Task: estimate the r2SCAN+U result for InW$_{2}$O$_{2}$F$_{6}$ [Cm, no. 8].
Answer: energy of formation -2.38 eV/atom